{"formula": "monoclinic SnSi7C2", "sg": "Cm", "xc": "r2SCAN", "a [Å]": 11.99, "unit-cell edge length b [Å]": 3.625, "lattice parameter c [Å]": 8.907}
{"formula": "monoclinic CdZn2Se3", "sg": "P21/m", "xc": "HSE06+D3", "a [Å]": 6.687, "unit-cell edge length b [Å]": 4.246, "lattice parameter c [Å]": 10.11, "mass per unit volume [g/cc]": 5.622, "avg. NN distance rNN [Å]": 2.534, "conventional unit-cell parameter β [degrees]": 98.77}
{"formula": "monoclinic Cd5Hg3Se4Te4", "sg": "Pm", "case": "Cl incorporated on the Te sublattice (Cl_{Te}) (site 1 of 4), 1 in 8", "xc": "r2SCAN", "a [Å]": 7.338, "unit-cell edge length b [Å]": 4.520, "lattice parameter c [Å]": 15.56, "average bond length at the dopant site (4 nearest neighbors) [Å]": 2.894, "volume change per atom [%]": 0.217}
{"formula": "orthorhombic Hf20MoGe11", "sg": "Amm2", "xc": "r2SCAN", "a [Å]": 11.14, "unit-cell edge length b [Å]": 13.79, "lattice parameter c [Å]": 7.965}
{"formula": "β-molybdenum disilicide", "sg": "P6222", "observed": "a = 4.596, c = 6.55 Å (CrSi2 type, hexagonal, 300 K)", "xc": "PBEsol", "a [Å]": 4.577, "lattice parameter c [Å]": 6.570}
{"formula": "BaSeS", "sg": "Cmcm", "xc": "HSE06+D3", "a [Å]": 4.352, "unit-cell edge length b [Å]": 19.35, "lattice parameter c [Å]": 4.344, "mass per unit volume [g/cc]": 4.510, "avg. NN distance rNN [Å]": 2.571, "average interlayer distance d [Å]": 9.674}
{"formula": "monoclinic Ag3SbS2Se2", "sg": "C2", "case": "As incorporated on the S sublattice (As_{S}), 1 in 8", "xc": "r2SCAN", "a [Å]": 13.22, "unit-cell edge length b [Å]": 5.898, "lattice parameter c [Å]": 5.921, "average bond length at the dopant site (4 nearest neighbors) [Å]": 2.544, "volume change per atom [%]": 0.532}
{"formula": "cubic TaCo4Cu", "sg": "F-43m", "xc": "r2SCAN", "a [Å]": 6.616}
{"formula": "rhombohedral Ca4Ag2Ga", "sg": "R-3m", "xc": "r2SCAN", "a [Å]": 5.190, "lattice parameter c [Å]": 25.21, "mass per unit volume [g/cc]": 3.776, "avg. NN distance rNN [Å]": 3.120, "minimum distance between any two atoms [Å]": 3.108}
{"formula": "monoclinic Au5Ag2Zn5", "sg": "C2/m", "case": "Co incorporated on the Au sublattice (Co_{Au}) (next to 4 Ag, 2 Au and 6 Zn), 1 in 15", "xc": "r2SCAN", "a [Å]": 12.08, "unit-cell edge length b [Å]": 3.811, "lattice parameter c [Å]": 9.283, "average bond length at the dopant site (12 nearest neighbors) [Å]": 2.762, "volume change per atom [%]": -1.088}
{"formula": "h-boron nitride", "sg": "P63/mmc", "observed": "a = 2.51, c = 6.69 Å (hexagonal, graphite-like (B12))", "xc": "r²SCAN+rVV10", "a [Å]": 2.501, "lattice parameter c [Å]": 6.526}
{"formula": "tetragonal Li2TlAsS4", "sg": "I-42m", "xc": "HSE06", "a [Å]": 6.616, "lattice parameter c [Å]": 8.362, "mass per unit volume [g/cc]": 3.824, "avg. NN distance rNN [Å]": 2.389, "minimum distance between any two atoms [Å]": 2.171}
{"formula": "Ag2HgSnS4", "sg": "Pmn21", "case": "In substituting for Sn, 1 in 4", "xc": "r2SCAN", "a [Å]": 8.064, "unit-cell edge length b [Å]": 7.213, "lattice parameter c [Å]": 6.785, "average bond length at the dopant site (4 nearest neighbors) [Å]": 2.473, "volume change per atom [%]": -0.310}
{"formula": "hexagonal YAlCO", "sg": "P63mc", "xc": "r2SCAN", "a [Å]": 3.441, "lattice parameter c [Å]": 10.45}
{"formula": "tetragonal BeHgS2", "sg": "I-42d", "xc": "r2SCAN", "a [Å]": 5.488, "lattice parameter c [Å]": 10.24}
{"formula": "monoclinic Mg3Se2Te", "sg": "Cc", "case": "Sb incorporated on the Se sublattice (Sb_{Se}) (site 1 of 2), 1 in 16", "xc": "HSE06", "a [Å]": 7.470, "unit-cell edge length b [Å]": 13.09, "lattice parameter c [Å]": 7.509, "average bond length at the dopant site (4 nearest neighbors) [Å]": 2.804, "volume change per atom [%]": 1.158}